formula	space group	method	remark	total energy with respect to the Pmm2 configuration with 25% unlike-atom pairs [meV atom⁻¹]
ordered NbSe0.5S0.5	Fmm2	GFN1-xTB (tight binding)	doubtful: it includes the strain energy of another functional's geometry	5.274